Compound	Symmetry	Functional	Enthalpy of formation [eV/atom]
RbScO2	P63/mmc	r²SCANh	-3.0
CaPb2UO6	P21/c	DFT (r2SCAN)	-2.5
NaInTe2	Ibam, no. 72	hybrid DFT (HSE06)	-0.7
Nd6Zn5	I4/mmm, no. 139	DFT-PBEsol	-0.3